Sc₂O₂S (space group P3̄m1) by HSE06 → formation energy from the elements -3.22 eV per atom; vs observed: Sc2O2S (hexagonal, P63/mmc): formation enthalpy -1828 kJ/mol, or -3.789 eV/atom (298 K)
Rb8In27Sb19 (space group P-4) by r2SCAN+rVV10 → formation energy from the elements -0.32 eV per atom
Cu₂Al₂Te₃Se (space group C2), (111̄) surface plane by r2SCAN+rVV10 → surface energy γ 0.53 J/m2
antiperovskite Sc3InB (space group Pm-3m) by PBEsol → formation energy from the elements -0.42 eV per atom
SrPbNdCoTi₂O₉ (space group P3c1) by HSE06 (remark: 4f levels left out) → computed smallest direct band-gap energy Eg,dir 3.56 eV, computed electronic band gap Eg with SOC included 3.32 eV
2H-MoSe₂ by a thermal average over PBEsol's bands (fitted to HSE06's) → m*h,cond (HSE06 bands) 0.933 m_0
Fe2PtCu (space group P4/mmm) by r2SCAN → density 11.97 g cm⁻³, energy above the convex hull of competing phases 27 meV/atom, atomisation energy per atom 4.89 eV per atom, electronic density of states at the Fermi level N(EF) 0.53 per eV per atom
FeCo₂Si₆ (space group Cmcm) by r2SCAN → net magnetic moment μ 0.00 μB per atom
MgMnPd (space group P4/mmm) by r2SCAN → net magnetic moment μ 0.00 μB per atom
CrMoSiO6 (space group P42nm) by r2SCAN+U → density 5.26 g cm⁻³, energy above the convex hull of competing phases 70 meV/atom
NaGeBO3 (space group P63) by HSE06 → computed smallest direct band-gap energy Eg,dir 4.90 eV, computed electronic band gap Eg with SOC included 4.83 eV, density 2.41 g cm⁻³, energy above the convex hull of competing phases 59 meV/atom
Mg₃Ge₂Te₆ (space group P3̄1c) by HSE06 → computed VBM–CBM gap 1.62 eV
Sc₂HfB₄N (space group R3̄m) by r2SCAN → formation energy from the elements -1.26 eV per atom
KNbO2 (space group P63/mmc) by HSE06 → computed smallest direct band-gap energy Eg,dir 2.30 eV, computed electronic band gap Eg with SOC included 1.80 eV, density 5.44 g cm⁻³, energy above the convex hull of competing phases 57 meV/atom
NaCu3Ti2O6 (space group C2/m) by r2SCAN+U → ε∞ 5.87, lowest zone-center optical phonon frequency 50 cm⁻¹, maximum zone-center phonon frequency with LO-TO splitting 760 cm⁻¹, frequency of the softest polar mode 128 cm⁻¹, birefringence Δn at zero frequency 1.48
LiI₂ (space group Cm) by r2SCAN+D4 → net magnetic moment μ 0.00 μB per atom